DFT results

Task: estimate the DFT-PBEsol result for oxygen diffusing along a symmetric Σ3 (111)[1-10] tilt boundary in FCC aluminum (remark: the same calculation in r2SCAN missed its lab check).
Answer: Q along [1-10] (formation + migration) 0.78 eV, Q along [11-2] (formation + migration) 0.78 eV, activation energy in the easiest direction minus the bulk value -0.25 eV and ΔQ + E_seg for the direction of lowest activation energy, with ΔQ = Q_gb − Q_bulk -0.25 eV

Task: estimate the DFT-r2SCAN result for GB diffusion of N in the Σ5 (210)[001] symmetric tilt GB of fcc Rh (remark: this method missed its lab check).
Answer: Q along [001] (formation + migration) 0.68 eV, Q along [1-20] (formation + migration) 0.91 eV, activation energy in the easiest direction minus the bulk value -0.56 eV and ΔQ + E_seg for the direction of lowest activation energy, with ΔQ = Q_gb − Q_bulk -1.74 eV

Task: estimate the RPBE result for Co diffusion along the Σ9 (221)[1-10] symmetric tilt grain boundary in fcc Cu (remark: the same calculation in r2SCAN missed its lab check).
Answer: Q along [1-10] (formation + migration) 0.94 eV, Q along [11-4] (formation + migration) 0.94 eV, activation energy in the easiest direction minus the bulk value -0.91 eV and ΔQ + E_seg for the direction of lowest activation energy, with ΔQ = Q_gb − Q_bulk -0.92 eV

Q: What does DFT-r2SCAN give for Au self-diffusion in bulk fcc Au (remark: this method missed its lab check)?
A: The Q_d, including any defect formation is 0.94 eV.